crystal, space group, case, theory, remark, result
ZrTiAg, -, "film with its surfaces parallel to the (100) planes, ca. 9 Å thick", DFT-r2SCAN, -, work function 3.39 eV
tetragonal Ca3Pd4Al4, I-42m, "neutral Ca monovacancy (site 2 of 2), 33-site supercell, all Δμ = 0 relative to the elemental phases", SCAN+rVV10, doubtful: it includes the strain energy of another functional's geometry, formation energy 2.98 eV
HfPt2S3Se3, P3m1, "Bi substituting for Se (site 2 of 3), 1 in 12", rVV10, doubtful, net spin moment of the cell 0.411 μB; largest spin moment on one atom 0.105 μB
triclinic Ga3Al10Zn2P6As9, P1, closely spaced impurity pair, PET-OMAD-S+D3(BJ) (machine-learned potential), -, interaction energy of the pair (negative for attraction) 0.323 eV
tetragonal CaIrSn(100) surface, P4/nmm, 4.4 Å thick layer, DFT-r2SCAN, -, surface energy 0.98 J/m2
trigonal La3PdAl3Si2, P31m, -, DFT-r2SCAN, -, lattice constant a 7.225 Å; lattice constant c 4.446 Å
orthorhombic Ag2CdPbTe4, Fmm2, -, SevenNet-l3i5 (machine-learned potential), -, volume 36.4 Å³/atom
hexagonal LaPdAs(11-20) surface, P63/mmc, 4.4 Å thick layer, PET-OMAD-S (machine-learned potential), -, surface energy 1.11 J/m2